Compound; Symmetry; Theory; Energy of mixing ΔE_mix (reference states: BaTe and BaSe, both in space group Pm-3m) [meV atom⁻¹]
ordered BaTe0.5Se0.5; No. 123; PET-OMAD-S (machine-learned potential); 31.93